Calculated properties

At the rev-vdW-DF2 level, hcp MoH (remark: not checked against measurements) shows a ΔHf(298 K) from Mo(s) and H2(g, 1 bar), harmonic approximation of -0.008 eV/atom.
According to RPBE//rev-vdW-DF2, VP4 (C2/c) (remark: not checked against measurements) has an enthalpy of formation at 298 K from solid V and black phosphorus (harmonic approximation) of -0.355 eV/atom.
According to r2SCAN+rVV10//rev-vdW-DF2, Sc2Al (P63/mmc) (remark: counts from a magnetic state of an element, which rev-vdW-DF2 finds nonmagnetic) has a formation enthalpy at 298 K including harmonic vibrational contributions of -0.391 eV/atom.
At the RPBE//rev-vdW-DF2 level, beta-MoCl3 (remark: not checked against measurements; open d shells are described poorly without a U) shows a ΔHf(298 K) from Mo(s) and Cl2(g, 1 bar), harmonic approximation of -0.790 eV/atom.
According to r2SCAN+rVV10//rev-vdW-DF2, RhBr3 (rhodium bromide) (C2/m, No. 12) (remark: not checked against measurements; has imaginary modes) has a ΔHf(298 K) from Rh(s) and Br2(g, 1 bar), harmonic approximation of -0.781 eV/atom.
According to RPBE//rev-vdW-DF2, MnP-type PtSi has a formation enthalpy at 298 K including harmonic vibrational contributions of -0.647 eV/atom.
At the r2SCAN+rVV10//rev-vdW-DF2 level, Mn5Si3-type Zr5Si3 (P63/mcm) shows a formation enthalpy at 298 K including harmonic vibrational contributions of -0.893 eV/atom.
According to rev-vdW-DF2, Nb3Si2 (niobium silicide) (P4/mbm, No. 127) has a formation enthalpy at 298 K including harmonic vibrational contributions of -0.624 eV/atom.
At the RPBE//rev-vdW-DF2 level, CrB-type VB (Cmcm) (remark: not checked against measurements) shows a formation enthalpy at 298 K including harmonic vibrational contributions of -0.847 eV/atom.
According to r2SCAN+rVV10//rev-vdW-DF2, VCl5 (vanadium chloride) (P-1, No. 2) (remark: not checked against measurements; has imaginary modes) has a ΔHf(298 K) from V(s) and Cl2(g, 1 bar), harmonic approximation of -1.259 eV/atom.
At the r2SCAN+rVV10//rev-vdW-DF2 level, Ta5N6 (tantalum nitride) (P63/mcm, No. 193) (remark: not checked against measurements) shows a ΔHf(298 K) from Ta(s) and N2(g, 1 bar), harmonic approximation of -1.371 eV/atom.
At the r2SCAN+rVV10//rev-vdW-DF2 level, ScBr3 (scandium bromide) (R-3, No. 148) (remark: not checked against measurements; has imaginary modes; counts from a magnetic state of an element, which rev-vdW-DF2 finds nonmagnetic) shows a ΔHf(298 K) from Sc(s) and Br2(g, 1 bar), harmonic approximation of -2.177 eV/atom.